Calculated properties

compound	symmetry	theory	volume-normalised absorption cross-section of a small spherical particle in water over 400–700 nm [μm²/μm³]	volume-normalised absorption cross-section of a small spherical particle in water over 700–1350 nm [μm²/μm³]
SnZrSc2C	P4/mmm, #123	r²SCAN	12	4.4
Pd8Te	I4/mmm	r²SCAN	18	3.1